Calculated properties

* Rh/Ru(0001) at −0.5% strain, 245 °C: PBE ε_d − E_F -2.13 eV, lowest second-layer exchange energy 0.34 eV, ΔE for CO adsorption -1.63 eV, stretching frequency ν(C–O) for top-site CO 2027 cm^-1, fractional surface coverage (θ) of CO 0.67 ML
* hexagonal BaLiRh4 (P-6m2), (10-11) face: r²SCAN surface formation energy 1.14 J m-2
* PtBiSb (P213): r2SCAN+rVV10 formation energy per atom -0.39 eV/atom
* tetragonal Ge2Ni2Pr (I4/mmm): r²SCAN (remark: 4f moments left out) total magnetic moment per atom 0.00 Bohr magnetons per atom
* LaIrP (I41md), (103) surface: PBE surface formation energy 1.09 J m-2
* WOs2 (P21/m): r²SCAN V/N 14.6 Å^3/atom
* monoclinic C2NiTc4 (C2/m): r²SCAN volumetric mass density 9.89 g/cm³, energy relative to competing phases 139 meV atom⁻¹, crystal binding energy relative to isolated atoms 6.36 eV/atom, N(E_F) 0.58 per eV per atom
* YRe4Si2 (Cmmm): PBE total magnetic moment per atom 0.00 Bohr magnetons per atom